DFT results

crystalline Co(SiF3)(CO)4, molecular crystal, space group Cmce, 4 formula units per primitive cell
functional: r2SCAN-D4//rev-vdW-DF2
remark: the same calculation in rev-vdW-DF2 missed its lab check on differences between like compounds
static sublimation energy (no vibrations): 67.0 kJ/mol
sublimation enthalpy at 298 K: 62.2 kJ/mol
D4 dispersion part of the static sublimation energy: 38.5 kJ/mol

sublimation 1/2 Ga2(hmds)2(C7H17N2)2H2(s) → GaC13H36N3Si2(g) (C7H17N2 has SMILES CN(C)CC(C)(C)C[NH-]), molecular crystal, space group P21/c, 2 formula units per primitive cell
functional: PBE0-D4//rev-vdW-DF2
remark: the same calculation in rev-vdW-DF2 missed its lab check on differences between like compounds
static sublimation energy (no vibrations): 149.2 kJ/mol
sublimation enthalpy at 298 K (estimated as the static energy minus 2RT): 144.2 kJ/mol

solid Co(C14H24N2)(C5H5) (C14H24N2 has SMILES C(C=NC1CCCCC1)=NC1CCCCC1), molecular crystal, space group P-1, 2 formula units per primitive cell
functional: PBE0-D4//rev-vdW-DF2
remark: the same calculation in rev-vdW-DF2 missed its lab check on differences between like compounds
static sublimation energy (no vibrations): 117.4 kJ/mol
sublimation enthalpy at 298 K: 113.3 kJ/mol
D4 dispersion part of the static sublimation energy: 134.7 kJ/mol

solid Zn(hfac)2, molecular crystal, space group C2/c, 4 formula units per primitive cell, an ordered model of a disordered crystal
functional: r2SCAN+rVV10//rev-vdW-DF2
remark: the same calculation in rev-vdW-DF2 missed its lab check on differences between like compounds
static sublimation energy (no vibrations): 137.4 kJ/mol
sublimation enthalpy at 298 K: 131.6 kJ/mol

solid Al(C8H13O3)3 (C8H13O3 has SMILES CC([O-])=CC(=O)OC(C)(C)C), molecular crystal, space group P21/c, 4 formula units per primitive cell
functional: r2SCAN+rVV10//rev-vdW-DF2
remark: the same calculation in rev-vdW-DF2 missed its lab check on differences between like compounds; the volume may be wrong, to judge by measurements
static sublimation energy (no vibrations): 166.7 kJ/mol
sublimation enthalpy at 298 K (estimated as the static energy minus 2RT): 161.7 kJ/mol

solid Ga(CH2tBu)(acac)(Me) (CH2tBu has SMILES CC(C)(C)[CH2-]), molecular crystal, space group P21/c, 4 formula units per primitive cell, hypothetical packing copied from the In analogue
functional: r2SCAN-D4//rev-vdW-DF2
remark: the same calculation in rev-vdW-DF2 missed its lab check on differences between like compounds
static sublimation energy (no vibrations): 84.2 kJ/mol
sublimation enthalpy at 298 K (estimated as the static energy minus 2RT): 79.2 kJ/mol
D4 dispersion part of the static sublimation energy: 56.9 kJ/mol

crystalline Hf(NO3)4, molecular crystal, space group P21/c, 4 formula units per primitive cell, hypothetical packing copied from the Ti analogue
functional: r2SCAN+rVV10//rev-vdW-DF2
remark: the same calculation in rev-vdW-DF2 missed its lab check on differences between like compounds
static sublimation energy (no vibrations): 101.7 kJ/mol
sublimation enthalpy at 298 K: 96.3 kJ/mol

the sublimation 1/2 Ti2(C4H11N)4(NtBu)2Cl4(s) → TiC12Cl2H31N3(g) (C4H11N has SMILES CC(C)(C)N), molecular crystal, space group P21/c, 2 formula units per primitive cell
functional: PBE0-D4//rev-vdW-DF2
remark: the same calculation in rev-vdW-DF2 missed its lab check on differences between like compounds
static sublimation energy (no vibrations): 153.0 kJ/mol
sublimation enthalpy at 298 K (estimated as the static energy minus 2RT): 148.0 kJ/mol